Computed values

1. a free-standing (-101) film of 8 cation layers cut from monoclinic (P21/c) Hf0.5Zr0.5O2, Hf and Zr in alternate planes, with 1 H2O taken up on each face per 35 Å² cell: r2SCAN+rVV10 (remark: not checked against measurements) surface stress fxx (x along the 5.21 Å cell edge, tensile > 0) 0.35 N/m, tension-positive surface stress at right angles to the cell's 5.21 Å side 2.12 N/m, magnitude of the shear component of the surface stress along the 5.21 Å axis 0.00 N/m